Simulation summary

compound & case & method & remark & result \\
\hline
α-cristobalite SiO2(101) with 4.9 single silanols per nm² & O atom (in C8H21HfN2O2; bonded to H and C; accepting 2 H bonds from O, donating an H bond to O) of the adsorbed product of the step O-Hf(NEtMe)3* + glycol → O-Hf(NEtMe)2(OCH2CH2OH)* + HNEtMe (earlier: Hf(NEtMe)4 binds at O-H and loses NEtMe as HNEtMe), coverage 0.61 per nm² & r2SCAN ΔSCF on r2SCAN+rVV10 geometries & its lab check passed, but had no case like this; the product may have lower forms & O 1s core-electron binding energy (CEBE) from the adsorbate-free substrate's vacuum level on a scale anchored to one measured line 539.10 eV; O 1s CLS relative to the substrate component 1.13 eV; initial-state component of the O 1s binding energy shift with respect to the substrate line 1.00 eV; O 1s final-state shift vs. the substrate line 0.13 eV \\
HfO2(-111) (monoclinic, clean surface) & surface O atom (bonded to 3 Hf, and to Hf of the adsorbate; 0.5 Å below the adsorbate-free surface's top heavy atom; one of 2 alike) beside the adsorbed product of the step Hf(NMe2)4 → Hf(NMe2)3* + NMe2*, coverage 0.76 per nm² & HSE06 ΔSCF on r2SCAN+rVV10 geometries & its lab check passed, but had no case like this; the product may have lower forms & O 1s core-electron binding energy (CEBE) from the adsorbate-free substrate's vacuum level on a scale anchored to one measured line 535.49 eV; O 1s CLS relative to the substrate component 0.00 eV \\